Computed values

At the scalar-relativistic Hartree-Fock level, an isolated O⁰–Ta⁰ atom pair (lowest electronic state found, head-on collision, by centre-of-mass energy) (remark: not checked against measurements) shows a distance of closest approach (at 300 eV) of 0.676 Å, a distance of closest approach (at 1000 eV) of 0.4757 Å and a distance of closest approach (at 3000 eV) of 0.3234 Å. According to scalar-relativistic r2SCAN, an isolated P⁰–Ar⁰ atom pair (lowest electronic state found, head-on collision, by centre-of-mass energy) (remark: not checked against measurements) has a distance of closest approach (at 1 eV) of 2.447 Å, a distance of closest approach (at 3 eV) of 1.906 Å, a distance of closest approach (at 10 eV) of 1.508 Å, a distance of closest approach (at 30 eV) of 1.237 Å, a distance of closest approach (at 100 eV) of 0.954 Å and a distance of closest approach (at 300 eV) of 0.669 Å. At the scalar-relativistic r2SCAN level, an isolated Rb⁰–In⁰ atom pair (lowest electronic state found, head-on collision, by centre-of-mass energy) (remark: not checked against measurements) shows a distance of closest approach (at 1 eV) of 2.453 Å, a distance of closest approach (at 3 eV) of 2.189 Å, a distance of closest approach (at 10 eV) of 1.842 Å, a distance of closest approach (at 30 eV) of 1.522 Å, a distance of closest approach (at 100 eV) of 1.191 Å and a distance of closest approach (at 300 eV) of 0.929 Å. According to scalar-relativistic LDA, an isolated S⁰–Sb⁰ atom pair (lowest electronic state found, head-on collision, by centre-of-mass energy) (remark: not checked against measurements) has a distance of closest approach (at 1 eV) of 1.717 Å, a distance of closest approach (at 3 eV) of 1.666 Å, a distance of closest approach (at 10 eV) of 1.540 Å, a distance of closest approach (at 30 eV) of 1.348 Å, a distance of closest approach (at 100 eV) of 1.066 Å and a distance of closest approach (at 300 eV) of 0.812 Å. At the scalar-relativistic r2SCAN level, an isolated pair of neutral O and Os atoms (lowest electronic state found, head-on collision, by centre-of-mass energy) (remark: not checked against measurements; lacks spin-orbit coupling, which matters here) shows a distance of closest approach (at 1 eV) of 1.298 Å, a distance of closest approach (at 3 eV) of 1.264 Å, a distance of closest approach (at 10 eV) of 1.182 Å, a distance of closest approach (at 30 eV) of 1.052 Å and a distance of closest approach (at 100 eV) of 0.863 Å. According to scalar-relativistic MP2, an isolated Re⁰–Pt⁰ atom pair (lowest electronic state found, head-on collision, by centre-of-mass energy) (remark: not checked against measurements; lacks spin-orbit coupling, which matters here) has a distance of closest approach (at 1 eV) of 1.836 Å, a distance of closest approach (at 3 eV) of 1.775 Å, a distance of closest approach (at 10 eV) of 1.637 Å, a distance of closest approach (at 30 eV) of 1.459 Å, a distance of closest approach (at 100 eV) of 1.227 Å and a distance of closest approach (at 300 eV) of 1.004 Å. According to scalar-relativistic ωB97M-V, an isolated Mn⁰–Hf⁰ atom pair (lowest electronic state found, head-on collision, by centre-of-mass energy) (remark: not checked against measurements; lacks spin-orbit coupling, which matters here) has a distance of closest approach (at 1 eV) of 1.911 Å, a distance of closest approach (at 3 eV) of 1.692 Å, a distance of closest approach (at 10 eV) of 1.457 Å, a distance of closest approach (at 30 eV) of 1.259 Å and a distance of closest approach (at 100 eV) of 1.034 Å. According to scalar-relativistic PBE0, an isolated B⁰–C⁰ atom pair (lowest electronic state found, head-on collision, by centre-of-mass energy) (remark: not checked against measurements) has a distance of closest approach (at 1 eV) of 1.044 Å, a distance of closest approach (at 3 eV) of 1.001 Å, a distance of closest approach (at 10 eV) of 0.894 Å, a distance of closest approach (at 30 eV) of 0.733 Å, a distance of closest approach (at 100 eV) of 0.4915 Å and a distance of closest approach (at 300 eV) of 0.315 Å. At the scalar-relativistic ωB97M-V level, an isolated He⁰–I⁰ atom pair (lowest electronic state found, head-on collision, by centre-of-mass energy) (remark: not checked against measurements) shows a distance of closest approach (at 1 eV) of 1.972 Å, a distance of closest approach (at 3 eV) of 1.637 Å, a distance of closest approach (at 10 eV) of 1.269 Å, a distance of closest approach (at 30 eV) of 0.971 Å, a distance of closest approach (at 100 eV) of 0.700 Å and a distance of closest approach (at 300 eV) of 0.4751 Å. At the scalar-relativistic r2SCAN level, an isolated Ne⁰–Ti⁰ atom pair (lowest electronic state found, head-on collision, by centre-of-mass energy) (remark: not checked against measurements; r2SCAN's free Ti atom has a configuration that isn't the lowest in CCSD(T)) shows a distance of closest approach (at 1 eV) of 1.891 Å, a distance of closest approach (at 3 eV) of 1.635 Å, a distance of closest approach (at 10 eV) of 1.361 Å, a distance of closest approach (at 30 eV) of 1.106 Å and a distance of closest approach (at 100 eV) of 0.810 Å. According to scalar-relativistic MP2, an isolated Cd⁰–Re⁰ atom pair (lowest electronic state found, head-on collision, by centre-of-mass energy) (remark: not checked against measurements; lacks spin-orbit coupling, which matters here) has a distance of closest approach (at 3 eV) of 2.152 Å, a distance of closest approach (at 10 eV) of 1.839 Å, a distance of closest approach (at 30 eV) of 1.542 Å and a distance of closest approach (at 100 eV) of 1.230 Å. According to scalar-relativistic CCSD(T), an isolated Mn⁰–Sn⁰ atom pair (lowest electronic state found, head-on collision, by centre-of-mass energy) (remark: not checked against measurements) has a distance of closest approach (at 1 eV) of 2.057 Å, a distance of closest approach (at 3 eV) of 1.909 Å, a distance of closest approach (at 10 eV) of 1.667 Å and a distance of closest approach (at 30 eV) of 1.409 Å. According to scalar-relativistic ωB97M-V, an isolated pair of neutral He and O atoms (lowest electronic state found, head-on collision, by centre-of-mass energy) (remark: not checked against measurements) has a distance of closest approach (at 1000 eV) of 0.1226 Å and a distance of closest approach (at 3000 eV) of 0.0556 Å. At the scalar-relativistic CCSD(T) level, an isolated K⁰–Tl⁰ atom pair (lowest electronic state found, head-on collision, by centre-of-mass energy) (remark: not checked against measurements; lacks spin-orbit coupling, which matters here) shows a distance of closest approach (at 1 eV) of 2.487 Å, a distance of closest approach (at 3 eV) of 2.174 Å, a distance of closest approach (at 10 eV) of 1.812 Å, a distance of closest approach (at 30 eV) of 1.484 Å and a distance of closest approach (at 100 eV) of 1.150 Å. According to scalar-relativistic MP2, an isolated pair of neutral K and Ga atoms (lowest electronic state found, head-on collision, by centre-of-mass energy) (remark: not checked against measurements) has a distance of closest approach (at 1 eV) of 2.277 Å, a distance of closest approach (at 3 eV) of 1.987 Å, a distance of closest approach (at 10 eV) of 1.617 Å, a distance of closest approach (at 30 eV) of 1.302 Å, a distance of closest approach (at 100 eV) of 0.990 Å and a distance of closest approach (at 300 eV) of 0.731 Å. At the scalar-relativistic Hartree-Fock level, an isolated Mn⁰–Pt⁰ atom pair (lowest electronic state found, head-on collision, by centre-of-mass energy) (remark: not checked against measurements; lacks spin-orbit coupling, which matters here) shows a distance of closest approach (at 3 eV) of 1.885 Å, a distance of closest approach (at 10 eV) of 1.641 Å, a distance of closest approach (at 30 eV) of 1.378 Å and a distance of closest approach (at 100 eV) of 1.090 Å.